optB88-vdW run on Ta4VMn5 (No. 123), +2% biaxial strain in (001), no Poisson relaxation finished: DOS near EF (about ±0.2 eV) = 0.323 states/eV per atom
WC run on TaWCN (No. 156) finished: DOS near EF (about ±0.2 eV) = 0.385 states/eV per atom
DFT (PBEsol) run on Y2Mn2Ga2B (No. 12), biaxially strained by +0.5% in the (100) plane finished: DOS near EF (about ±0.2 eV) = 0.612 states/eV per atom, strain energy Es = 0.522 meV per atom, mean in-plane stress σ∥ (positive = tensile) = 1.009 GPa
MS-PBEl run on La2YO2 (No. 139), uniaxially strained by +3.6% along [100] finished: DOS near EF (about ±0.2 eV) = 1.121 states/eV per atom
r2SCAN+rVV10 run on IrSe2 (R-3m) (remark: doubtful: the average over energy may be far from the value at the Fermi level itself, and can even change the other way) finished: DOS near EF (about ±0.2 eV) = 0.882 states/eV per atom
LDA (VWN) run on V2Ir3Hg (No. 123) finished: DOS near EF (about ±0.2 eV) = 0.951 states/eV per atom
r2SCAN+rVV10 run on TiNi5Cu2 (No. 139), biaxially strained by -1.6% in the (001) plane (remark: doubtful: the average over energy may be far from the value at the Fermi level itself, and can even change the other way) finished: DOS near EF (about ±0.2 eV) = 0.719 states/eV per atom
DFT (r2SCAN) run on Co3FePdNi3 (No. 99) (remark: doubtful: the cell isn't fully relaxed) finished: DOS near EF (about ±0.2 eV) = 0.783 states/eV per atom, DOS spin polarization near EF = -62.35 %, largest local spin magnetic moment μ_spin = 3.066 Bohr magnetons
DFT (r2SCAN) run on PtReS4 (C2/m) finished: DOS near EF (about ±0.2 eV) = 0.473 states/eV per atom
DFT (r2SCAN) run on NbNi2Al (No. 123) finished: DOS near EF (about ±0.2 eV) = 0.653 states/eV per atom, Voigt–Reuss–Hill shear modulus = 87.75 GPa, VRH Young's modulus = 228.5 GPa, second-order elastic constant C11 = 271.0 GPa, second-order elastic constant C12 = 147.7 GPa, second-order elastic constant C13 = 154.0 GPa
hybrid DFT (HSE06) run on Mg3Pd4Ga2 (No. 164) finished: DOS near EF (about ±0.2 eV) = 0.292 states/eV per atom
r2SCAN-L run on NbCu (No. 123) finished: DOS near EF (about ±0.2 eV) = 0.917 states/eV per atom, mean Fermi speed = 4.861 10⁵ m/s
DFT (r2SCAN) run on Fe6InGe (P4/mmm) finished: DOS near EF (about ±0.2 eV) = 0.432 states/eV per atom, DOS spin polarization near EF = 1.62 %, largest local spin magnetic moment μ_spin = 2.643 Bohr magnetons
DFT-LDA run on L10 TiRh, +3% shear, axes [100] and [001] finished: DOS near EF (about ±0.2 eV) = 1.203 states/eV per atom, mean Fermi speed = 3.613 10⁵ m/s, strain energy Es = 2.026 meV per atom, shear stress component = 1.708 GPa
DFT (PBEsol) run on W2Nb2C3 (No. 12) finished: DOS near EF (about ±0.2 eV) = 0.387 states/eV per atom
WC run on YGeSi (No. 63) finished: DOS near EF (about ±0.2 eV) = 0.425 states/eV per atom